Computed values

Calculations on CH3C(CH2)NC(CH3)NC(CH2)CH3 on δ-Ni2Si(100), Ni-terminated, in the b < a < c axis setting with rev-vdW-DF2 yield a net Bader charge on the adsorbate of -0.86 e, a work function change on adsorption (one adsorbate per 1.57 nm²) of -1.03 eV and a highest harmonic wavenumber of the adsorbate of 3113 cm-1.
Calculations on Zn-substituted GaAs (F-43m, Ga-site dopant fraction 6.25%, dopant concentration 1.4×10²¹ cm⁻³) (without spin-orbit coupling, periodic arrangement of neutral dopant atoms, undoped bulk r2SCAN cell dimensions) with r2SCAN (remark: the same calculation in HSE06 missed its lab check) yield a rise of the absorption edge of 0.622 eV, an optical effective mass of the holes of 0.439 m_e and a unscreened plasma energy of 2.08 eV.